First-principles data

formula & symmetry & system & functional & remark & result \\
\hline
LaSc$_2$O$_4$ & Cmcm & - & vdW-DF-cx & doubtful: it includes the strain energy of another functional's geometry & ΔE$_f$ -3.63 eV/atom \\
NbCo$_2$Si & Fm$\bar{3}$m & - & HSE & - & ΔE$_f$ -0.50 eV/atom \\
Rb2TaNbO6 & Imm2 & +1.12% shear strain between [010] and [100] & GGA-PBEsol & - & E$_{strain}$ 0.535 meV per atom; shear stress 1.154 GPa \\
MgAg$_2$MnO$_4$ & P2/m & -2.25% biaxial strain in the (001) plane & GGA-PBEsol & - & magnetic moment 0.38 μB/atom \\
Ni$_4$Cu$_5$ & I4/mmm & - & r²SCAN & - & elastic tensor component C$_{13}$ 153.8 GPa; elastic tensor component C$_{33}$ 237.1 GPa; elastic tensor component C$_{44}$ 107.5 GPa; largest on-site spin moment 0.472 μ_B; ν (Hill average) 0.328; speed of sound (longitudinal, polycrystalline) 5.476 km s⁻¹ \\
AuPb & P6$_3$/mmc & - & HISS+SOC & - & bulk modulus K 71 GPa \\
CoPt$_5$ & C2/m & at 16 GPa & GGA-PBEsol & - & bulk modulus K 353 GPa \\
YCo & Cmcm & on the lattice of YAl & rev-vdW-DF2 & - & calculated band gap E$_g$ 0.00 eV \\